Computed values

With PET-OMat-S (machine-learned potential), we obtain for fluorite-type cobalt disilicide (applied [110]–[001] shear of +4.5%) (remark: without LO-TO splitting) a highest Γ-point phonon frequency of 347 cm⁻¹.
With MACE-MPA-0 (machine-learned potential), we obtain for Y2AsN (P4/mmm) (at 10 GPa) (remark: without LO-TO splitting) a highest Γ-point phonon frequency of 322 cm⁻¹.
Calculations on tetragonal Cd₂GeSe₄ (I4̄2m) (under biaxial strain of +0.8% in the (001) plane) with DFT (PBEsol) (remark: without LO-TO splitting) yield a highest Γ-point phonon frequency of 277 cm⁻¹.
With DFT-LDA, we obtain for cubic calcium metasilicate perovskite (Pm3̄m) (uniaxial strain ε = +1% along [001]) (remark: without LO-TO splitting) a highest Γ-point phonon frequency of 771 cm⁻¹.
Calculations on rhombohedral Hf₂Mn₃Ga (R3̄m) with r2SCAN meta-GGA (remark: without LO-TO splitting) yield a highest Γ-point phonon frequency of 348 cm⁻¹.
With optB88-vdW, we obtain for tetragonal MgC₂ (magnesium acetylide) (P4₂/mnm) (remark: without LO-TO splitting) a highest Γ-point phonon frequency of 1911 cm⁻¹.
Calculations on trigonal Mg₃P₂ (magnesium phosphide) (P3̄m1) with BEEF-vdW (remark: without LO-TO splitting) yield a highest Γ-point phonon frequency of 334 cm⁻¹.
With r2SCAN meta-GGA, we obtain for triclinic BeAl₂Te₃Se (P1) (uniaxial strain ε = -1.5% along [100]) (remark: without LO-TO splitting) a highest Γ-point phonon frequency of 460 cm⁻¹.
With MACE-MPA-0 (machine-learned potential), we obtain for rhombohedral VGaO₂ (R3̄m) (remark: doubtful: it relaxed to a cell whose proportions differ from the given one's by over 8%; without LO-TO splitting) a highest Γ-point phonon frequency of 481 cm⁻¹.
Calculations on CsPbTlCl6 (P312) (+1% biaxial strain in the (11-20) plane) with DFT (PBEsol) (remark: without LO-TO splitting) yield a highest Γ-point phonon frequency of 235 cm⁻¹.
With r2SCAN meta-GGA, we obtain for Nb3WMo4 (P4/mmm) (remark: without LO-TO splitting) a highest Γ-point phonon frequency of 260 cm⁻¹.
Calculations on tetragonal HfTiMnAu (P4mm) (at the lattice parameters of HfTiMnNi) with PET-OMat-S (machine-learned potential) (remark: without LO-TO splitting) yield a highest Γ-point phonon frequency of 345 cm⁻¹.
Calculations on monoclinic Cd₂La₂CuAgP₄ (Cm) (at the lattice parameters of Mg₂La₂CuAgP₄) with DFT (PBEsol) (remark: without LO-TO splitting) yield a highest Γ-point phonon frequency of 319 cm⁻¹.
With r2SCAN meta-GGA, we obtain for triclinic ordered AgMgInTe₀.₅Se₂.₅ (P1) (remark: without LO-TO splitting) a highest Γ-point phonon frequency of 296 cm⁻¹.
With r2SCAN meta-GGA, we obtain for trigonal BaSrSeSO₈ (P3m1) (remark: without LO-TO splitting) a highest Γ-point phonon frequency of 1161 cm⁻¹.
With r2SCAN meta-GGA, we obtain for trigonal Sc₅AlN₆ (P3̄m1) (remark: without LO-TO splitting) a highest Γ-point phonon frequency of 709 cm⁻¹.
Calculations on tetragonal CaGeC (P4/nmm) with MACE-MPA-0 (machine-learned potential) (remark: without LO-TO splitting) yield a highest Γ-point phonon frequency of 708 cm⁻¹.
With r2SCAN meta-GGA, we obtain for Sr4Sc4In3Ga (I4mm) (-2% uniaxial strain along [110]) (remark: without LO-TO splitting) a highest Γ-point phonon frequency of 234 cm⁻¹.
Calculations on cubic K₂YRuO₆ (Fm3̄m) with DFT (PBEsol) (remark: without LO-TO splitting) yield a highest Γ-point phonon frequency of 806 cm⁻¹.
Calculations on cubic TiSiO₄ (titanium orthosilicate) (F4̄3m) with DFT-LDA (remark: without LO-TO splitting) yield a highest Γ-point phonon frequency of 1092 cm⁻¹.
Calculations on cubic ordered Sc₃Si₀.₅Ge₀.₅C (Fm3̄m) (under biaxial strain of +1.6% in the (001) plane) with DFT-LDA (remark: without LO-TO splitting) yield a highest Γ-point phonon frequency of 615 cm⁻¹.
Calculations on tetragonal ordered Zr₀.₅Ti₀.₅PdCuAl (P4̄m2) with PET-MAD-S 1.6 (machine-learned potential) (remark: without LO-TO splitting) yield a highest Γ-point phonon frequency of 313 cm⁻¹.
With r2SCAN meta-GGA, we obtain for tetragonal CsMg₄As₃ (P4/mmm) (remark: without LO-TO splitting) a highest Γ-point phonon frequency of 316 cm⁻¹.
With PET-OMat-S (machine-learned potential), we obtain for cubic Ca₆ZrSe₂S₆ (Fm3̄m) (remark: without LO-TO splitting) a highest Γ-point phonon frequency of 293 cm⁻¹.